Cs3AgF4 in Immm
functional: r²SCAN
mean high-frequency relative permittivity: 2.470
directionally averaged long-wavelength refractive index: 1.572

orthorhombic Nb₂Ti₂SeS in Imma, orthorhombic
functional: r²SCAN+D3(BJ)-ATM
cell volume per atom: 17.8 Å³/atom

orthorhombic Ni₂Co₂Fe₃Mn in C222, orthorhombic
functional: TASK
net magnetic moment μ: 2.12 μB per atom

Cr5Pb in Cmmm
functional: GGA-PBEsol
remark: doubtful
density of states N(E) averaged over approximately EF ± 0.2 eV: 0.631 states/eV per atom
spin polarisation of the electronic states near the Fermi level: -62.59 %
polycrystalline shear modulus in the Voigt-Reuss-Hill approximation: 70.97 GPa
Young's modulus (Voigt–Reuss–Hill average): 184.3 GPa
largest single-site spin moment (m_max): 1.547 μB
Hill-averaged Poisson ratio: 0.299